Simulation summary

* Ni5O8 in No. 12, (1 0 0) surface plane, 13.5 Å thick film: vdW-DF2 (remark: not the ground state) electron affinity 5.3 eV
* RhNbO4 in No. 13, (0 1 0) surface plane, 5.7 Å thick film: r²SCAN electron affinity 5.8 eV
* CsHgFCl2 in P21/m, (010) surface, 11.2 Å film: r²SCAN electron affinity 3.5 eV
* FrGaP in No. 71, (1 0 0) surface plane, 3.9 Å thick film: HSE electron affinity 1.7 eV
* lithium orthoniobate in No. 139, (1 0 0) surface plane, 4.1 Å thick film: r²SCAN+D3(BJ) electron affinity 2.2 eV
* AlB5N6 in No. 5, (1 0 0) surface plane, 11.9 Å thick film: TASK electron affinity 3.7 eV
* CaLaAgTe3 in No. 11, (0 1 0) surface plane, 8.7 Å thick film: HISS+SOC electron affinity 3.5 eV
* Ge2Si in No. 10, (0 0 1) surface plane, 9.7 Å thick hydrogen-passivated film: HSE12s electron affinity 3.4 eV
* AsNbO4 in P-1, sheet, 1 layer: HSE06+D3 electron affinity 2.9 eV
* In2AlPSb2 in I-4m2, (100) surface, 4.4 Å film: HSE electron affinity 3.7 eV
* Pb3Sn2Se2Te3 in C2/m, (110) surface, 8.3 Å film: HSE electron affinity 3.7 eV
* Mg2Zn3Se5 in No. 119, (1 0 0) surface plane, 6.1 Å thick film: HSE electron affinity 3.4 eV
* Hg2Zn3S5 in No. 44, (1 0 0) surface plane, 5.9 Å thick film: GGA-PBEsol electron affinity 4.2 eV
* NbS2Br2, bromine-site iodine in a sheet, site fraction 1/12: r²SCAN+D3(BJ)-ATM electron affinity 4.0 eV
* In2HfCl2Br4 in No. 12, (0 0 1) surface plane, 11.9 Å thick film: HISS+SOC electron affinity 3.2 eV
* vanadium dioxide in No. 63, (1 1 0) surface plane, 14.0 Å thick film: HSE electron affinity 3.6 eV